Calculated properties

r²SCAN-D4//ωB97X-D3(BJ) gives the gas-phase reaction MoO2Br2 + SiF(OSiH3)3 → MoO(OSi(OSiH3)3)Br2F (second reactant: a molecular model of a fluoride; surface modeled: silica) (remark: not checked against measurements; the new group bends back onto the metal, which a surface may not allow) an enthalpy change of the reaction at 298 K of -6.9 kJ mol⁻¹.

HSE06 + Boltzmann transport with a constant mean free path gives WNiP2 (space group P63/mmc) (r2SCAN structure) (remark: the same calculation in r2SCAN missed its lab check) a 295 K ordinary Hall coeff. (low field, B along a, − for electrons, + for holes) of 1.34 ×10⁻¹⁰ m³/C, a low-field ordinary Hall coeff. (295 K, B ∥ c, n-type negative) of -15.0 ×10⁻¹⁰ m³/C and a directionally averaged low-field Hall coefficient R_0 at T = 295 K of -4.09 ×10⁻¹⁰ m³/C.

r2SCAN predicts that ZrO2 in the polar orthorhombic Pca2_1 structure with Gd replacing 3.12% and Ga replacing 3.12% of the cations, charge-balanced by vacancies on 1.56% of the O sites (stress-free, one quasi-random Zr30GdGaO63 cell, single domain, axis 1 the long one and 3 along the polarization as counted from fluorite) (remark: not checked against measurements) has an e33 of -1.17 C/m², an e31 of -1.40 C/m², an e32 of -1.66 C/m², an e15 of -0.15 C/m² and an e24 of 0.83 C/m².

HSE06 predicts that an O vacancy in a stack of orthorhombic Hf0.5Zr0.5O2 between W(001) electrodes with 6.0 more O per nm² (6.5 Å from the electrode's outer plane at interface 2, in the orthorhombic Hf0.5Zr0.5O2, at a site bonded to 1 Hf + 2 Zr, 7.5×10¹³ per cm²) (remark: one site in one model; includes a wider rearrangement of the stack; not checked against measurements) has an E_f(E_F,electrode) relative to molecular O2 of 5.03 eV, an O scavenging energy with the electrode interior taking up this site's O interstitially (negative = energy gain) of 5.32 eV and an E(O moved to nearer interface) − E(O at this site) of 1.98 eV.

LAK on r²SCAN geometries gives an In atom (bonded to 6 O; 2.67 Å from the defect) at an O vacancy (charge +2; the missing O was bonded to 1 In, 1 Ga and 2 Zn; nearest metals Zn at 1.7 Å, Zn at 2.1 Å, Ga at 2.3 Å, In at 2.7 Å and Zn at 3.1 Å) in amorphous mixed oxide of indium, gallium and zinc in the atomic proportions 1:1:4 (remark: such values missed their lab check, which had only other elements; a learned potential made the glass) a ¹¹⁵In nuclear quadrupole coupling constant (C_Q) of 243 MHz.

ωB97M-V//r²SCAN+rVV10 predicts that the ligand transfer F* + SiHCl(CH3)2 → Cl* + SiHF(CH3)2, which hands Cl to a top Zn atom (originally bonded to 4 F and 1 O) on fluorinated wurtzite ZnO(10-10) with 11.9 F/nm² (1.34 nm² cell) (remark: r2SCAN+rVV10 missed its lab check on barriers; a lower path may exist; the surface is metastable, as it has a lower form) has a barrier height measured from the adsorbed state of 0.53 eV, an apparent activation barrier relative to the separated reactants of -0.08 eV, an E_a,rev (from the adsorbed products) of 0.97 eV and an overall barrier including desorption (largest rise from any state to a later one) of 0.53 eV.

HSE06 predicts that the Zn_Si–N_Si complex in Si (charge 0, spin 1/2, about Cs symmetry, nucleus: Si with 4 Si at 2.36 to 2.38 Å, 2.36 Å from the atom with the most spin, mean of 2 alike) has a net spin within the atom's Voronoi cell of 0.047 electrons, an atomic s spin population ρ_s (PAW sphere) of 0.002 electrons, an atomic p spin population ρ_p (PAW sphere) of 0.017 electrons and a d-orbital spin population in the atom's PAW sphere of 0.003 electrons.

PBE0-D3(BJ)//ωB97X-D3(BJ) gives the gas-phase ion-pair formation e⁻ + SiCl2(OMe2) → SiCl2⁻ + Me2O⁺ + e⁻ (remark: not checked against measurements) a thermodynamic threshold energy at 0 K of 8.95 eV.

harmonic transition-state theory on RPBE//rev-vdW-DF2 gives SiH(CH3)2* dissociation into SiHCH3* and CH3* on Ru(0001) (remark: a bond is so stretched that an adsorbate may be little more than its pieces) a log10 of the reverse rate constant in s⁻¹ at 300 °C, per site at unit coverages of 5.3.

transition-state theory on rev-vdW-DF2//r²SCAN+rVV10 gives the reaction [C2H3O2]* + Mo(PhEt)2 → [C2H3O2]Mo(PhEt)* + PhEt (Mo(PhEt)2 = bis(ethylbenzene)molybdenum) at a full inhibitor layer of acetic acid (bound by AcOH → C2H3O2* + ½ H2; 5.6 per nm²), less one molecule per cell, on bare TiN(100) (1.78 nm² cell, gas at 10 Pa) (remark: not checked against measurements; from a constrained structure, not a true saddle; with estimated vibrations) a log10 of the rate constant from the adsorbed state in s⁻¹ at 250 °C of -19.3.

PBEsol ΔSCF on r²SCAN geometries predicts that the O_i–Ge_Si complex in alpha-quartz SiO2 (space group P3221) (charge -2, atom: Si with 5 O at 1.67 to 1.78 Å, 1.6 Å from the defect) (remark: such values missed their lab check; the frozen core may make Si's shifts 10 to 20% too large) has a Si 2p binding energy shift with respect to the pristine bulk of -3.02 eV.

rev-vdW-DF2 predicts that the reaction H2O* + O* → 2 OH* on Mo/N-terminated β-Mo2N(001) (remark: not checked against measurements) has a reaction energy for separately adsorbed reactants and products of -0.31 eV.

r²SCAN+rVV10 predicts that planar-constrained hexagonal h-Al0.67Sc0.33N with 16.7% of the cations replaced by Ga (clamped to the wurtzite phase's (0001) plane at +3% biaxial strain, one quasi-random Al24Sc16Ga8N48 cell) (remark: the same calculation in HSE06 missed its lab check) has a calculated energy band gap (counting any defect levels) of 1.9 eV.

ωB97M-V//ωB97X-D3(BJ) gives the GeBrI2⁻ + Br dissociation channel of electron attachment to an isolated GeBr2I2 molecule (remark: not checked against measurements) a thermodynamic threshold energy at 0 K of -0.94 eV.

optB88-vdW//rev-vdW-DF2 predicts that splitting of chemisorbed CH3CCH3 into adsorbed CH3CCH2 and a hydrogen adatom on Si-terminated WSi2(112) with the tetragonal structure (remark: not checked against measurements) has a reaction energy for separately adsorbed reactants and products of -0.36 eV.

HSE06 + one-dimensional multiphonon theory predicts that Ga_Hf in ordered Hf0.5Zr0.5O2 (space group Pc) (net spin 2 μB at charge +1 and 1 μB at charge 0, in a metastable form at charge 0) (remark: the same atoms are lower as another defect; the host also self-traps holes; from an extrapolated curve; such values missed their lab check badly, and real capture can be far faster) has a hole trapping cross-section at 300 K, direct multiphonon mechanism, trap charge 0 before capture of 7.1e-16 cm², a hole trapping cross-section at 150 K, direct multiphonon mechanism, trap charge 0 before capture of 5.3e-16 cm², a hole trapping cross-section at 450 K, direct multiphonon mechanism, trap charge 0 before capture of 8.2e-16 cm², a hole capture coefficient C_p at 300 K by direct multiphonon capture, initial charge state 0 of 5.3e-09 cm³/s and a thermal activation energy of σ_p near 300 K, hole capture by the defect in charge state 0 of 0.01 eV.

LAK on r²SCAN geometries gives a Zn atom (bonded to 4 O; to 5 O without the defect; 2.54 Å from the defect) at an O vacancy (charge +2; the missing O was bonded to 4 Zn; nearest metals Zn at 1.9 Å, Zn at 2.0 Å, Zn at 2.1 Å, Zn at 2.5 Å and Zn at 2.9 Å) in a-InZnO (In:Zn = 1:5) (remark: such values missed their lab check; a learned potential made the glass) a ⁶⁷Zn NQCC (C_Q) of -18.8 MHz.

PBEsol gives interstitial O at the (114)[1-10] symmetric tilt grain boundary in C11b MoSi2 (one solute atom per 0.81 nm²) (remark: not checked against measurements) a segregation energy of the most favorable segregation site, with respect to an interstitial site in bulk MoSi2 (negative for binding) of -2.56 eV.

optB88-vdW//rev-vdW-DF2 gives the decomposition of chemisorbed or physisorbed CH3N to surface-bound CH2N and H on Al/Rh-terminated RhAl(110) (remark: not checked against measurements) a reaction energy for separately adsorbed reactants and products of 0.14 eV.

r2SCAN predicts that an H atom (neighbours Ga at 1.65 Å (which has 4 O), In at 1.96 Å (5 O); nearest O at 2.48 and 2.50 Å) at interstitial H (charge -1; as H on metal; nearest metals Ga at 1.6 Å, In at 2.0 Å, Ga at 2.9 Å, Ga at 3.1 Å and Ga at 3.1 Å) in low-density amorphous structure of InGaZnO4 at 5.24 grams per cubic centimetre (remark: such values missed their lab check, which had only other elements; a learned potential made the glass; usually not the lowest form at this charge) has a ²H quadrupole coupling constant C_Q of 0.080 MHz and an EFG asymmetry parameter η of 0.11.

a collision-limit estimate on r²SCAN-D4//PBE0-D3(BJ) predicts that the gas-phase reaction MoCl5(NH3) → MoCl5 + NH3 (remark: not checked against measurements) has an upper limit of log10 k∞ (k∞ in s⁻¹) at 200 °C of 6.8, an upper limit of log10 k∞ (k∞ in s⁻¹) at 300 °C of 8.8 and an upper limit of log10 k∞ (k∞ in s⁻¹) at 400 °C of 10.1.

ωB97M-V//ωB97X-D3(BJ) gives gaseous TeMe(vinyl) (name: methyl(vinyl)tellurium) an energy change on structural relaxation of the cation after vertical ionization of -0.06 eV.

ωB97M(2)//PBE0-D3(BJ) gives the gas-phase reaction ZrEt4 + NH3 → ZrEt3(NH2) + C2H6 (remark: not checked against measurements) a reaction enthalpy ΔH_r at T = 298 K of -125.4 kJ mol⁻¹.

r²SCAN with HSE06 band edges predicts that In_Al in MgAl2O4 spinel (space group Fd-3m) (remark: may be too deep; the host's gap may be too narrow) has a (0/2-) defect level above the top of the valence band of 6.75 eV and a (0/2-) defect level below the bottom of the conduction band of 0.43 eV.